Calculated properties

[RPBE] SiO₂ on pseudomorphic Si₀.₇₅Ge₀.₂₅(001) with the in-plane lattice constant of Si, Si dangling bond (backed by two Si and one Ge, a model of the Pb1 centre) near the interface, 1.0 Å into the Si0.75Ge0.25 from interface 1, total charge 0, reaction: Si• + HCl → Si-Cl + H (remark: one path at one site in one model; not checked against measurements): energy of the initial state relative to the neutral dangling bond alone and HCl in the gas = 0.65 eV, energy of the final state relative to the neutral dangling bond alone and HCl in the gas = 2.13 eV, reaction energy from separated reactants to separated products = 2.02 eV
[RPBE] Si DB with N_2O backbonding near the Si₂N₂O/Si(001) interface, 3.5 Å into the amorphous Si2N2O from interface 1, total charge 0, reaction: Si• + HCl → Si-Cl + H (remark: one path at one site in one model; an end point may not be fully relaxed; the path dips below its start; not checked against measurements): energy of the initial state relative to the neutral dangling bond alone and HCl in the gas = 1.95 eV
[r²SCAN+rVV10] Ga DB backed by three N atoms near the interface of SiO₂ with the polar faces of Al₀.₂₅Ga₀.₇₅N, 0.6 Å into the Al0.25Ga0.75N from interface 1, the metal face, (0001), of Al0.25Ga0.75N against SiO2, total charge 0, reaction: Ga• + HCl → Ga-Cl + H (remark: one path at one site in one model; the released atom ends up bonded, not free; an end point may not be fully relaxed; may include a change elsewhere in the stack; the path dips below its start; not checked against measurements): energy of the initial state relative to the neutral dangling bond alone and HCl in the gas = 0.00 eV
[HISS] threefold-coordinated Si atom bonded to two Si and one O, close to the Al₂O₃/Si(001) interface, 0.6 Å into the Si from interface 1, the upper (001) face of Si against Al2O3, total charge 0, reaction: Si• + HCl → Si-Cl + H (remark: one path at one site in one model; the released atom ends up bonded, not free; not checked against measurements): energy of the initial state relative to the neutral dangling bond alone and HCl in the gas = 1.27 eV, reaction energy from separated reactants to separated products = 0.96 eV
[HISS] Si dangling bond (three O back bonds) near the SiO₂/Si(001) interface (model 2), 2.6 Å into the amorphous SiO2 from interface 1, total charge 0, reaction: among the atoms of Si• + HCl, a step that breaks H-Cl and Si-H and forms Si-H and Si-Cl (remark: one path at one site in one model; the dangling bond's spin starts on another atom; not checked against measurements): energy of the initial state relative to the neutral dangling bond alone and HCl in the gas = -0.37 eV, energy of the final state relative to the neutral dangling bond alone and HCl in the gas = -0.13 eV, reaction energy from separated reactants to separated products = -0.14 eV
[r2SCAN] near-interface Si dangling bond with three Si back-bonds at HfO₂/Si(001), 0.7 Å into the Si from interface 2, the lower (001) face of Si against HfO2, total charge 0, reaction: Si• + HCl → Si-Cl + H (remark: one path at one site in one model; the released atom ends up bonded, not free; not checked against measurements): energy of the initial state relative to the neutral dangling bond alone and HCl in the gas = 0.21 eV, energy of the transition state relative to the neutral dangling bond alone and HCl in the gas = 0.25 eV, reaction energy from separated reactants to separated products = 0.36 eV
[HISS] a Si dangling bond (backed by three O) near the interface of SiO2 on Si0.5Ge0.5(001) strained to Si, 3.6 Å into the amorphous SiO2 from interface 2, total charge 0, reaction: Si• + HCl → Si-Cl + H (remark: one path at one site in one model; an end point may not be fully relaxed; not checked against measurements): energy of the initial state relative to the neutral dangling bond alone and HCl in the gas = 0.08 eV, energy of the transition state relative to the neutral dangling bond alone and HCl in the gas = 0.60 eV, energy of the final state relative to the neutral dangling bond alone and HCl in the gas = -0.39 eV, reaction energy from separated reactants to separated products = -0.46 eV